{"formula": "Zr adatom on Al(100)", "xc": "RPBE", "remark": "the same calculation in r2SCAN+rVV10 missed its lab check on barriers", "adatom migration barrier for hopping in the most favorable direction [eV]": 0.642, "adatom–surface atom exchange barrier, E_ex [eV]": 0.180}